First-principles data

Compound & System & Functional & Remark & Result \\
\hline
the aqueous equilibrium [Pt(C2H7NO)(H2O)2]²⁺ ⇌ [Pt(C2H6NO)(H2O)2]⁺ + H⁺ & ligand, in any protonation state: ethanolamine & r²SCAN-D4/SMD//B3LYP-D4 with no outer waters and a literature proton hydration energy & the same calculation in ωB97M-V/SMD missed its lab check; the method's mean absolute error on like measurements is 4.0 log units & pKa value at 25 °C -2.0 \\
aqueous-phase conversion of [Ru(C$_6$H$_4$O$_2$)$_2$(H$_2$O)$_2$]⁻ to [Ru(C$_6$H$_4$O$_2$)$_2$(OH)(H$_2$O)]²⁻ with release of H⁺ & ligand, in any protonation state: catecholate & r²SCAN-D4/SMD//B3LYP-D4 with 12 explicit outer waters & the same calculation in ωB97M-V/SMD missed its lab check; the method's mean absolute error on like measurements is 2.6 log units & pKa value at 25 °C 6.5 \\
the aqueous equilibrium [Ru(C3H2O4)2(H2O)2]⁻ ⇌ [Ru(C3H2O4)2(OH)(H2O)]²⁻ + H⁺ & ligand, in any protonation state: malonate & ωB97M-V/SMD//B3LYP-D4 with 12 explicit outer waters & this method missed its lab check; the method's mean absolute error on like measurements is 1.6 log units & pKa value at 25 °C 7.3; ΔG°_rxn(25 °C) 41.9 kJ/mol \\
the aqueous equilibrium [Fe(C2H3N3)2(H2O)4]³⁺ ⇌ [Fe(C2H3N3)2(OH)(H2O)3]²⁺ + H⁺ & ligand, in any protonation state: 1,2,4-triazole & ωB97M-V/SMD//B3LYP-D4 with no outer waters and a literature proton hydration energy & this method missed its lab check; the method's mean absolute error on like measurements is 4.1 log units & pKa value at 25 °C -8.7; ΔG°_rxn(25 °C) -49.7 kJ/mol \\
acid dissociation [Mg(H$_3$SiO$_4$)(H$_2$O)$_5$]⁺ ⇌ [Mg(H$_3$SiO$_4$)(OH)(H$_2$O)$_4$] + H⁺ in water & ligand, in any protonation state: silicate & ωB97M-V/SMD//B3LYP-D4 with 12 explicit outer waters & this method missed its lab check; the method's mean absolute error on like measurements is 1.6 log units & pKa value at 25 °C 9.6; ΔG°_rxn(25 °C) 54.5 kJ/mol \\
acid dissociation [Pt(CH$_3$N$_5$)(OH)(H$_2$O)$_2$]⁺ ⇌ [Pt(CH$_2$N$_5$)(OH)(H$_2$O)$_2$] + H⁺ in water & ligand, in any protonation state: 5-aminotetrazolate & LC-ωPBE-D3(BJ)/SMD//B3LYP-D4 with no outer waters and a literature proton hydration energy & the same calculation in ωB97M-V/SMD missed its lab check; the method's mean absolute error on like measurements is 4.1 log units & pKa value at 25 °C 5.6 \\
proton dissociation step [Hf(C$_6$H$_6$O$_7$)(H$_2$O)$_5$]^2+ <=> [Hf(C$_6$H$_5$O$_7$)(H$_2$O)$_5$]^+ + H^+ in water & ligand, in any protonation state: citrate & r²SCAN-D4/SMD//B3LYP-D4 with 12 explicit outer waters & the same calculation in ωB97M-V/SMD missed its lab check; the method's mean absolute error on like measurements is 2.6 log units & pKa value at 25 °C -0.6 \\
H$_2$O uptake by the [TeO(C$_2$O$_4$)(OH)$_3$]⁻ anion in aqueous solution yielding the [TeO(C$_2$O$_4$)(OH)$_4$]²⁻ dianion and H⁺ & ligand, in any protonation state: oxalate & r²SCAN-D4/SMD//B3LYP-D4 with no outer waters and a literature proton hydration energy & the same calculation in ωB97M-V/SMD missed its lab check; the method's mean absolute error on like measurements is 4.0 log units & pKa value at 25 °C 8.6 \\
the aqueous equilibrium [Ca(H3SiO4)(H2O)6]⁺ ⇌ [Ca(H2SiO4)(H2O)6] + H⁺ & ligand, in any protonation state: silicate & ωB97M-V/SMD//B3LYP-D4 with no outer waters and a literature proton hydration energy & this method missed its lab check; the method's mean absolute error on like measurements is 4.1 log units & pKa value at 25 °C 13.1; ΔG°_rxn(25 °C) 74.7 kJ/mol \\
aqueous-phase conversion of [Sr(C$_6$H$_5$O$_7$)(H$_2$O)$_5$]⁻ to [Sr(C$_6$H$_5$O$_7$)(OH)(H$_2$O)$_4$]²⁻ with release of H⁺ & ligand, in any protonation state: citrate & PBE0-D3(BJ)/SMD//B3LYP-D4 with 12 explicit outer waters & the same calculation in ωB97M-V/SMD missed its lab check; the method's mean absolute error on like measurements is 2.2 log units & pKa value at 25 °C 14.9 \\
the aqueous equilibrium [Ge(H3SiO4)2(OH)2] + H2O ⇌ [Ge(H3SiO4)2(OH)3]⁻ + H⁺ & ligand, in any protonation state: silicate & PBE0-D3(BJ)/SMD//B3LYP-D4 with no outer waters and a literature proton hydration energy & the same calculation in ωB97M-V/SMD missed its lab check; the method's mean absolute error on like measurements is 4.1 log units & pKa value at 25 °C 8.8 \\
formation of [Hf(C$_2$O$_4$)$_2$(OH)(H$_2$O)$_2$]⁻ from aqueous [Hf(C$_2$O$_4$)$_2$(H$_2$O)$_4$] with release of H$_2$O and H⁺ & ligand, in any protonation state: oxalate & PBE0-D3(BJ)/SMD//B3LYP-D4 with 12 explicit outer waters & the same calculation in ωB97M-V/SMD missed its lab check; the method's mean absolute error on like measurements is 2.2 log units & pKa value at 25 °C 2.4 \\
aqueous-phase deprotonation step [Fe(C$_6$H$_6$O$_7$)(H$_2$O)$_3$] → [Fe(C$_6$H$_5$O$_7$)(H$_2$O)$_3$]⁻ + H⁺ & ligand, in any protonation state: citrate & PBE0-D3(BJ)/SMD//B3LYP-D4 with no outer waters and a literature proton hydration energy & the same calculation in ωB97M-V/SMD missed its lab check; the method's mean absolute error on like measurements is 4.1 log units & pKa value at 25 °C 5.6 \\
proton dissociation step [Co(C$_4$H$_5$O$_6$)(H$_2$O)$_4$]^2+ <=> [Co(C$_4$H$_4$O$_6$)(H$_2$O)$_4$]^+ + H^+ in water & ligand, in any protonation state: L-tartrate & ωB97M-V/C-PCM//B3LYP-D4 with no outer waters and a literature proton hydration energy & the same calculation in ωB97M-V/SMD missed its lab check & pKa value at 25 °C -15.7 \\
acid dissociation [Au(C$_2$H$_3$N$_3$)(H$_2$O)]⁺ ⇌ [Au(C$_2$H$_3$N$_3$)(OH)] + H⁺ in water & ligand, in any protonation state: 1,2,4-triazole & LC-ωPBE-D3(BJ)/SMD//B3LYP-D4 with no outer waters and a literature proton hydration energy & the same calculation in ωB97M-V/SMD missed its lab check; the method's mean absolute error on like measurements is 4.1 log units & pKa value at 25 °C 6.2 \\
ionization equilibrium [Cd(C$_2$HO$_4$)(H$_2$O)$_5$]⁺ ⇌ H⁺ + [Cd(C$_2$O$_4$)(H$_2$O)$_4$] + H$_2$O in aqueous media & ligand, in any protonation state: oxalate & DLPNO-CCSD(T)/CBS//B3LYP-D4 plus ωB97M-V/SMD solvation with no outer waters and a literature proton hydration energy & the same calculation in ωB97M-V/SMD missed its lab check; the method's mean absolute error on like measurements is 4.4 log units & pKa value at 25 °C 0.3 \\